DFT results

Calculations on hexagonal ZnAgBa (P63/mmc, No. 194) with r2SCAN yield a ρλ product along the least favorable axis of 17.9 ×10⁻¹⁶ Ω m².

With r2SCAN, we obtain for orthorhombic Au5Ag2Pt (Pbam, No. 55) a ρλ product along the least favorable axis of 13.0 ×10⁻¹⁶ Ω m².